First-principles data

Au3La2PdSn4 (space group P-4m2, no. 115); r2SCAN; per-atom electron population of the occupied La(5d) states 2.1; occupied La 5d band centre relative to EF -2.29 eV; per-atom electron population of the occupied La(4f) states 0.2; occupied La 4f band centre relative to EF -1.63 eV; per-atom electron population of the occupied Pd(4d) states 9.3; occupied Pd 4d band centre relative to EF -3.03 eV
Na3PaSn2Se6 (space group C2/m); r²SCAN+rVV10; per-atom electron population of the occupied Pa(6d) states 2.8; per-atom electron population of the occupied Pa(5f) states 1.6; occupied Pa 5f band centre relative to the VBM -1.54 eV; per-atom electron population of the occupied Sn(5s) states 1.9; occupied Sn 5s band centre relative to the VBM -5.28 eV; per-atom electron population of the occupied Sn(5p) states 1.7